Al2InGa2As5 (Cm), +2.4% biaxial strain in the (010) plane | PET-OMAD-S+D3(BJ) (machine-learned potential) | average volume per atom 23.8 A^3/atom